GGA-PBEsol predicts that CdVAlO4 in Imma has a density of electronic states g(E) within roughly 0.4 eV on either side of the Fermi level of 0.397 states/eV per atom, a spin polarisation in the vicinity of the Fermi level of 99.46 %, a modulus of rigidity (Hill average) of 55.04 GPa, a VRH-averaged elastic modulus E of 149.9 GPa, a highest phonon frequency at q = 0 for the cell used in the calculation of 697.3 cm-1 and a largest single-site spin moment (m$_{max}$) of 1.597 μB. LDA (VWN) gives YSc$_{2}$Al$_{3}$N$_{6}$ in P$\bar{3}$m1 a computed E$_{gap}$ of 0.0 eV.